Simulation summary

[r²SCAN] an O vacancy with added N near the interface of orthorhombic Hf0.5Zr0.5O2(100) on amorphous Al2O3, 0.7 Å into the amorphous Al2O3 from interface 1 (remark: one site in one model; the glass itself may hold the carrier; the passivant doesn't stay bonded at the defect; the defect moves or rebonds away from this site; includes a wider rearrangement of the stack; the same calculation in HSE06 missed its lab check): transition level above valence band of orthorhombic Hf0.5Zr0.5O2 (+4/+2) = 0.67 eV